Simulation summary

r2SCAN+rVV10 run on unsupported orthorhombic TiO2(100) film (α-PbO2 type, Pbcn, 2 cation layers), indexed on a 4.5 × 5.5 × 4.9 Å cell, bare (remark: not checked against measurements; the film left that phase as it relaxed, and what it became depends on the search) finished: excess stress per surface in the direction of the 4.88 Å cell edge (positive values tensile) = -5.59 N/m, surface excess stress per side of the slab, at right angles to the 4.88 Å cell axis (negative if compressive) = -1.81 N/m, absolute excess shear stress per surface along the 4.88 Å lattice vector = 0.00 N/m